First-principles data

Compound, Symmetry, System, Functional, Remark, Surface formation energy [J/m²]
Ru3Rh2CoAl6, "Immm, no. 71", "(001)-oriented surface, t_film = 12.5 Å", WC, doubtful: it includes the strain energy of another functional's geometry, 2.56
IrNiGe2, "Pmc2_1, no. 26", "(110)-oriented surface, t_film = 9.1 Å", LDA (VWN), doubtful: it includes the strain energy of another functional's geometry, 1.63
Cs2AuCuSe2, "C2/m, no. 12", "(010)-oriented surface, t_film = 8.1 Å", r²SCAN+SOC, doubtful: it includes the strain energy of another functional's geometry, 0.31
Hf2RuPdBi2, "I-42d, no. 122", "(010)-oriented surface, t_film = 9.0 Å", DFT (r2SCAN), doubtful: it includes the strain energy of another functional's geometry, 1.37